Computed values

compound & symmetry & system & theory & remark & result \\
\hline
AlH(N(CH$_3$)$_3$) surface species on Al-terminated RuAl(100) & - & - & optB88-vdW//rev-vdW-DF2 & the same calculation in rev-vdW-DF2 missed its lab check & formation energy (against Al(s), CH4(g), NH3(g) and H2(g)) 2.05 eV \\
PhEt adsorbed on Ru(10-15) & - & PhEt: ethylbenzene & rev-vdW-DF2 & - & zero-point energy change on adsorption -0.06 eV; net Bader charge on the adsorbate -0.23 e; work function change on adsorption (one adsorbate per 1.35 nm²) -0.83 eV; highest harmonic wavenumber of the adsorbate 3096 cm-1 \\
monoclinic (P21/c) Hf0.5Zr0.5O2 with Ge on 6.25% of the cation sites & - & clamped to the polar phase's (001) plane at +2% biaxial strain, in its own lowest orientation, one quasi-random Hf15Zr15Ge2O64 cell & DFT-LDA & not checked against measurements & energy relative to the polar Pca21 film -69.4 meV per formula unit \\
aqueous-phase Si–O bond scission in the SiO$_2$ model cluster Si(OH)$_3$-OSiH$_3$ by H2O with the assistance of F⁻ & - & explicit solvation by 3 further H2O, 1 mol dm⁻³ etchant, by an associative mechanism & r2SCAN-D4/SMD//B3LYP-D4 & this method missed its lab check & Gibbs energy barrier at 25 °C (largest rise from the reactants or any minimum reached first) 67.2 kJ/mol; log10 of the Eyring rate per bond in s⁻¹ (25 °C, 1 mol/L of etchant) 1.0 \\
rearranged form of amorphous Si3N4 with NH2 and NH & - & one impact of a neutral 5 eV H atom, incident along the normal, on a line that passes 1.12 Å from N 4.2 Å below the top and 0.41 Å from Si 5.2 Å below the top, slab at 0 K, at the moment of the greatest force on the projectile & r2SCAN molecular dynamics & the total energy wasn't well conserved; one trajectory, not a mean; a learned potential made the glass & kinetic energy of the projectile 1.05 eV \\
amorphous InGaZnO4 of low density (4.75 g/cm³) & - & In atom (bonded to 6 O; 3.62 Å from the defect) at an O vacancy holding one H (charge +1; as H on metal; the missing O was bonded to 1 In, 1 Ga and 2 Zn; nearest metals Zn at 1.7 Å, Zn at 1.9 Å, Ga at 2.2 Å, In at 2.5 Å and Zn at 3.1 Å) & r²SCAN & such values missed their lab check, which had only other elements; a learned potential made the glass; the sign means little, as η is near 1 & quadrupole coupling C_Q of ¹¹⁵In -176 MHz; field-gradient asymmetry η 0.99 \\
WSe2 & P63/mmc & 2H polytype & r2SCAN+rVV10 & - & lattice constant a 3.301 Å; lattice constant c 13.171 Å \\
(101)-oriented α-cristobalite SiO$_2$ with single ≡Si–OH groups at a surface concentration of 4.9 nm⁻² & - & reaction BuSH → SBu* + H* (by S-H scission, opening one of the surface's Si-O bonds; BuSH = butanethiol), 1.63 nm² surface unit cell & rev-vdW-DF2//r2SCAN+rVV10 & not checked against measurements & reaction energy (from the separated reactants to the adsorbed products) 1.00 eV \\
the aqueous conversion of [Ba(H3SiO4)(H2O)7]⁺ (dodecahedral, singlet, ligand bound by 1 OH, protonated at O ×2 and coordinated O) to [Ba(H3SiO4)(H2O)8]⁺ (capped square antiprismatic, singlet, ligand bound by 1 OH, protonated at O ×2 and coordinated O) & - & balanced by liquid water; ligand, in any protonation state: silicate & PBE0-D3(BJ)/SMD//B3LYP-D4 with no outer waters & not checked against measurements & standard Gibbs energy change at 25 °C 8.3 kJ/mol \\
gas-phase reaction RhF2 → RhF + F & - & - & a collision-limit estimate on CCSD(T)//PBE0-D3(BJ) & not checked against measurements; spin-orbit coupling is treated only roughly; the program warned about an electronic state & log10 of an upper bound on the high-pressure rate constant in s⁻¹ (200 °C) -28.7; log10 of an upper bound on the high-pressure rate constant in s⁻¹ (300 °C) -20.8; log10 of an upper bound on the high-pressure rate constant in s⁻¹ (400 °C) -15.2 \\
bare (110) face of tungsten & - & reaction Mo(CO)6 → Mo(CO)5* + CO* at a full inhibitor layer of butyl(dimethylamino)dimethylsilane (bound by SiMe2(nBu)(NMe2) → SiC8H20N* + ½ H2; 2.0 per nm²), less one molecule per cell,, at a gas pressure of 10 Pa, in a 1.48 nm² simulation cell & transition-state theory on r2SCAN+rVV10 & not checked against measurements; from a constrained structure, not a true saddle; with estimated vibrations & log10 of the reverse rate constant in s⁻¹ (250 °C) 11.9; log10 of the reaction probability per collision (250 °C) 0.0 \\
clean (100) surface of TiN & - & adsorbed product of the step HfCl4 → HfCl3* + Cl*, adsorbed at an areal density of 0.86/nm² & r2SCAN on r2SCAN+rVV10 geometries & the program warned about the relaxation's electronic state; the product may have lower forms & work function with the adsorbate 3.73 eV \\
amorphous indium zinc oxide with an atomic In:Zn ratio of 1:3 & - & defect-free & HSE06 on r2SCAN geometries & such values missed their lab check; a learned potential made the glass & mean size of the quadrupole coupling C_Q of ¹⁷O (mean over 4 quenched samples) 2.51 MHz; mean size of the quadrupole coupling C_Q of ¹⁷O (lowest of 4 quenched samples) 2.43 MHz; mean size of the quadrupole coupling C_Q of ¹⁷O (highest of 4 quenched samples) 2.69 MHz; scatter (1σ) of the mean size of the quadrupole coupling C_Q of ¹⁷O (over 4 quenched samples) 0.12 MHz; mean size of the quadrupole coupling C_Q of ⁶⁷Zn (mean over 4 quenched samples) 21.1 MHz; mean size of the quadrupole coupling C_Q of ⁶⁷Zn (lowest of 4 quenched samples) 20.2 MHz \\
amorphous Ga-Zn oxide (Ga:Zn = 1:5) & - & Zn atom (neighbours O at 2.01, 2.06 and 2.11 Å; nearest metal Zn at 2.92 Å; 2.1 Å from the defect) with the most spin in its sphere at an O vacancy (charge +1; the missing O was bonded to 4 Zn; nearest metals Zn at 1.8 Å, Zn at 2.1 Å, Zn at 2.3 Å, Zn at 2.5 Å and Zn at 3.4 Å) & LAK on r2SCAN geometries & not checked against measurements; a learned potential made the glass; the isotropic part lacks core polarization; this form is never the stable one in HSE06 & isotropic ⁶⁷Zn hyperfine coupling 291 MHz; principal ⁶⁷Zn hyperfine value (smallest in size) 281 MHz; principal ⁶⁷Zn hyperfine value (middle in size) 285 MHz; principal ⁶⁷Zn hyperfine value (largest in size) 307 MHz \\
hexagonal La2O3 & P-3m1 & N on O's site next to a vacancy of La, charge +1, spin 1/2, on the O site with 4 La at a mean 2.39 Å, about C1 symmetry, nucleus: La with 7 O at 2.35 to 2.61 Å and 1 N at 2.96 Å, 2.96 Å from the atom with the most spin & HSE & the isotropic part lacks core polarization & principal ¹³⁹La hyperfine value (smallest in size) 22.4 MHz; principal ¹³⁹La hyperfine value (middle in size) 24.9 MHz; principal ¹³⁹La hyperfine value (largest in size) 28.8 MHz \\
bulk CuCl2 & C2/m & etch reaction CuCl2(s) + 2 N2H4(g) → CuCl2(N2H4)2(g) & rev-vdW-DF2//r2SCAN+rVV10 & only r2SCAN+rVV10 has a lab check's verdict & overall reaction energy per atom removed -0.71 eV \\
monoclinic zirconia & - & complex formed by an oxygen self-interstitial and a hydrogen interstitial defect, charge +1, at a 3-fold site of O, C1 symmetry, local vibrational mode: the highest of 3, mainly a stretch of O-H & r²SCAN & - & isotope shift of the harmonic wavenumber (D in place of the defect's H) -970.6 cm-1; harmonic H/D wavenumber ratio (D in place of the defect's H) 1.375; isotope shift of the harmonic wavenumber (¹⁸O in place of ¹⁶O at an O 0.97 Å from the defect's H) -11.1 cm-1 \\
amorphous indium gallium oxide with an atomic In:Ga ratio of 3:1 & - & O atom (bonded to 3 In; 2.98 Å from the defect) at interstitial H (charge -1; as a hydroxyl; nearest metals In at 2.5 Å, In at 2.5 Å, In at 2.8 Å, In at 3.0 Å and In at 3.1 Å) & r²SCAN & not checked against measurements; a learned potential made the glass; it may ionize in a larger cell; metals trap two of the electrons, and in HSE06 such forms are almost never as stable as charge +1; includes a lasting rearrangement of the glass; without the cell's charged background, about 0.2 eV higher per unit of positive charge; with the core hole its sign may differ & initial-state O 1s binding-energy shift (relative to its element's mean in the defect-free film) -0.49 eV; initial-state O 1s binding-energy shift (relative to the same atom without the defect) 0.04 eV \\
Si-site W at the symmetric tilt grain boundary with (112) boundary plane and [1-10] tilt axis in C11b MoSi$_2$ & - & 1 solute atom per 0.82 nm² & GGA-PBEsol & not checked against measurements & Rice-Wang change in the work of separation per solute atom (negative if embrittling) (solute at its most stable site on either fracture surface) 0.17 eV \\
Sn on B's site beside Cl on N's site in free-standing monolayer h-BN & - & - & r2SCAN+rVV10 & depends on the cell's size; not checked against measurements & formation energy when neutral (from α-Sn, Cl2 gas, α-B and N2 gas) 6.71 eV \\
hcp strontium & - & r2SCAN-optimized geometry & LAK + Boltzmann transport with a constant mean free path & the same calculation in r2SCAN missed its lab check & apparent carrier density from the size of the mean Hall coefficient at 295 K 0.586 ×10²² cm⁻³; Hall mobility at 295 K per nm of mean free path 3.63 cm²/(V s) \\
*CH$_3$NH → *CH$_3$N + *H on the Co/Si-terminated CoSi$_2$(110) facet & - & - & r2SCAN+rVV10//rev-vdW-DF2 & not checked against measurements & reaction energy (each species adsorbed separately) 0.04 eV \\
abstraction SiH$_2$Cl$_2$(g) + CH$_3$(g) → SiH$_2$Cl(g) + CH$_3$Cl(g) & - & - & transition-state theory with Eckart tunneling on PBE0-D3(BJ)//ωB97X-D3(BJ) & - & log10 of the rate constant in cm³ molecule⁻¹ s⁻¹ (100 °C, high-pressure limit) -28.4; log10 of the rate constant in cm³ molecule⁻¹ s⁻¹ (200 °C, high-pressure limit) -24.8; log10 of the rate constant in cm³ molecule⁻¹ s⁻¹ (300 °C, high-pressure limit) -22.5; log10 of the rate constant in cm³ molecule⁻¹ s⁻¹ (400 °C, high-pressure limit) -20.9 \\
CF$_3$⁺ + ZnH + 2e⁻ fragmentation channel of gas-phase ZnH(CF$_3$) under electron impact & - & - & ωB97M-V//ωB97X-D3(BJ) & not checked against measurements & thermochemical threshold energy at 0 K 12.13 eV \\